Computed values

Compound  Space group  System  Method  Remark  Result  measured
LiNaSe  F-43m, #216  -  r2SCAN+D3(BJ)  -  energy of mixing from Li2Se and Na2Se in the Fm-3m structure 62.47 meV/atom  -
MgO  Fm-3m  (110) surface, 11.9 Å film  DFT (PBEsol)  -  mean distance to the nearest neighbour 2.052 Å; distance between the film's outermost nuclei 10.34 Å; shortest distance between two atoms 2.006 Å  -
Al2As2GaIn2Sb3  Pm, #6  -  DFT (PBE)  -  theoretical band gap 0.00 eV  -
CdGa2In2MgO8  Pm, #6  -  DFT (PBE)  doubtful: it includes the strain energy of another functional's geometry  formation energy -1.71 eV per atom  -
Mo2SeSTe2  -  sheet  DFT (PBEsol)  -  mean in-plane Young's modulus of the sheet 105.1 N/m  -
As2Ga4PSb  Pmm2, #25  neutral Sb_{As} (site 2 of 2), 32-atom supercell, referenced to the pure elements  DFT (PBEsol)  -  formation energy 0.53 eV  -
1T-vanadium disulfide  P-3m1, #164  P_{S}, sublattice concentration 1/18  r2SCAN+D3(BJ)  -  substitution energy 1.46 eV  -
CdTe  -  (110) film, about 9 Å thick, with Se for the outermost Te  DFT (PBEsol)  -  ionization energy 5.49 eV  -
ScInAlN3  P3m1  -  DFT (PBE)  -  mean electronic relative permittivity 8.075  -
(110) Cs2I3Rb surface  I4/mmm, #139  11.3-Å-thick slab  PBE+D3  -  ionization energy 5.23 eV  -
Mo2Se8TaW  -  free-standing 2D crystal  rVV10  doubtful: it includes the strain energy of another functional's geometry  energy of mixing from TaMoSe4 and WMoSe4 as such sheets 6.537 meV/atom  -
(010) orthorhombic PdSn surface  -  3.9-Å-thick slab  PET-OMat-S (machine-learned potential)  -  surface energy 0.80 J/m²  -
GeSc2SeTe3  -  neutral v_{Ge} in a sheet, supercell of 28 atoms  DFT-LDA  doubtful  work function 5.82 eV  -
(010) CNNbTa surface  Cm, #8  7.5-Å-thick slab  MACE-MPA-0 (machine-learned potential)  -  surface energy 2.29 J/m²  -
(100) AgFSSr surface  P4/nmm, #129  8.1-Å-thick slab  HSE06@PBE  -  theoretical band gap 1.92 eV  -
(010) ordered GaP0.4As0.6 surface  Cm, #8  7.9-Å-thick slab  revPBE  doubtful: it includes the strain energy of another functional's geometry  surface energy 0.54 J/m²  -
BiSbTe3  C2/m  sheet, 1 layer  PBE+D3(BJ)  -  theoretical smallest direct gap 1.078 eV  -
C2NbTi  R-3m, #166  B_{C}, 7.14% B substitution  DFT (r2SCAN)  -  lattice constant a 3.129 Å; lattice constant c 15.28 Å; mean distance from the doped site to its 6 nearest neighbours 2.238 Å; change in volume per atom 0.678 %  -
Tl3AsSe3  R3m  -  DFT (PBE)  doubtful: it includes the strain energy of another functional's geometry  formation energy -0.30 eV per atom  -
Cd3HgSSe3  Pm, #6  -  PET-MAD-S 1.6+D3(BJ) (machine-learned potential)  -  bulk modulus 53 GPa  -
Al5P3As2  Imm2  (100) surface, 5.9 Å film  HSE06@PBE  -  ionization energy 5.90 eV  -
Al2Ga3InP6  Cm, #8  -  r2SCAN+D3(BJ)  doubtful: it includes the strain energy of another functional's geometry  energy of mixing from InGaP2 and AlGaP2 in the Cm structure -1.164 meV/atom  -
TiNbGe2  Cmmm  -  DFT (PBEsol)  -  lowest optical phonon at the zone centre (negative if imaginary) 33.89 cm⁻¹  -
InGa3GeO8  P1  neutral O vacancy (site 2 of 8), 26-atom cell, from the pure elements  SevenNet-l3i5 (machine-learned potential)  -  formation energy 4.16 eV  -
(0001) Al2Mg surface  P-3m1, #164  7.2-Å-thick slab  DFT (PBEsol)  -  surface energy 1.05 J/m²  -
3R-molybdenum diselenide  -  free-standing 2D crystal, 2 ML  DFT-LDA  -  theoretical smallest direct gap 1.485 eV  bulk MoSe2 (2H, P63/mmc): smallest direct gap = 1.69 eV (single crystal, 77 K, A exciton series limit, E perpendicular to c, exciton absorption series)
vacancy-ordered double perovskite rubidium hexachlorostannate  Fm-3m, #225  Bi_{Sn}, sublattice concentration 1/4  DFT (r2SCAN)  -  lattice constant a 10.23 Å; mean distance from the doped site to its 6 nearest neighbours 2.599 Å; change in volume per atom 1.471 %  -
(100) ordered Zr0.5Ti0.5O2 surface  C2/m, #12  15.4-Å-thick slab  MACE-MPA-0+D3(BJ) (machine-learned potential)  -  surface energy 1.27 J/m²  -
orthorhombic copper monosulfide  -  -  DFT (PBE)  -  density of states within about 0.4 eV of the Fermi level 0.332 states/eV per atom  -
HfS2 (hafnium disulfide)  P6_3mc, #186  free-standing 2D crystal, 4 ML  DFT (PBE)  doubtful  ionization energy 6.36 eV  -
SrGe2  P-3m1  Ba substituting for Sr, 1 in 9  DFT (PBE)  -  lattice constant a 4.185 Å; lattice constant c 5.207 Å; mean distance from the doped site to its 6 nearest neighbours 3.215 Å; change in volume per atom 1.272 %  -
(110) AlBBe surface  F-43m, #216  8.7-Å-thick slab  PBE+D3(BJ)  -  work function 4.53 eV  -